{"formula": "PbHg5Cd12Se6S12", "sg": "Cm", "xc": "r2SCAN+rVV10", "ρ_calc [g/cm³]": 5.90, "energy relative to competing phases [meV/atom]": 49, "E_coh per atom [eV/atom]": 2.69}
{"formula": "Ca7BaN4", "sg": "P21/m, No. 11", "xc": "LDA", "ρ_calc [g/cm³]": 2.92, "energy relative to competing phases [meV/atom]": 45, "electronic density of states at the Fermi level N(EF) [per eV per atom]": 0.16}